Computed values

## zinc-blende SiGe [F-43m], Cr on Si's site, an ordered alloy, charge 0, spin 1, about Td symmetry, nucleus: Cr with 4 Ge at 2.48 Å, part of the defect and with the most spin
r2SCAN on HSE06 geometries results
remark: not checked against measurements; may be spin-contaminated
⁵³Cr quadrupole coupling constant: 0.00 MHz